Simulation summary

ordered Sn0.5Si0.25Ge0.25O2 (space group No. 119) by G0W0+BSE → n at 589 nm including e–h interaction 1.945
ZrAg3KS4 (space group No. 215) by G0W0+BSE → n at 589 nm including e–h interaction 2.364
potassium iodate (space group No. 31) by G0W0+BSE → n at 589 nm including e–h interaction 1.948; vs lab value: KIO3 (monoclinic): refractive index = 1.832 (single crystal, at 589 nm, greatest principal value)
delafossite copper scandium oxide (space group No. 166) by HSE06+BSE → n at 589 nm including e–h interaction 2.466